Computed values

Q: What does r2SCAN give for Nb2P (Pmma, orthorhombic)?
A: The mean Bader basin volume V_Bader of Nb is 15.1 Å^3 and the mean Bader basin volume V_Bader of P is 17.7 Å^3.

Task: estimate the r2SCAN result for Pd6AuAl2 (Fmmm, orthorhombic).
Answer: mean Bader basin volume V_Bader of Pd 17.4 Å^3, mean Bader basin volume V_Bader of Au 17.5 Å^3 and mean Bader basin volume V_Bader of Al 6.1 Å^3

Task: estimate the r2SCAN result for SrPdAu4In (I-4m2, tetragonal).
Answer: ρλ product along the least favorable axis 20.8 ×10⁻¹⁶ Ω m²

Task: estimate the r2SCAN result for W10GeSi5 (I422, tetragonal).
Answer: electronic DOS at the Fermi energy 0.46 per eV per atom